At the r2SCAN with HSE06 band edges level, W at the Ta position (WTa) in zinc tantalate (ZnTa2O6) (space group Pbcn) (4c site (0, 0.44, 0.25), most favorable growth conditions for this defect) shows a defect formation energy ΔH_D,q (q = +1, E_F = E_V) of -3.28 eV, a defect formation energy ΔH_D,q (q = 0, E_F = E_V) of 0.48 eV and a defect formation energy ΔH_D,q (q = -1, E_F = E_V) of 5.09 eV.

At the DFT-r2SCAN level, SrNiIrZn (space group R3m) shows an iridium electric field gradient (V_zz) of 7.89 ×10²¹ V/m², an EFG asymmetry parameter η at the Ir site of 0.00, a size of the Ir NMR quadrupolar coupling C_Q of 156 MHz and a highest pure quadrupole resonance frequency of iridium of 77.8 MHz.